compound & space group & case & theory & remark & ε(0) \\
\hline
Al4P2AsSb & Pmm2 & +1.5% uniaxial strain along [100] & GGA-PBE & doubtful & 11.8 \\
WMoS$_4$ (tungsten molybdenum sulfide) & P$\bar{6}$m2 & at 1 GPa & PBE+D3(BJ) & - & 12.5 \\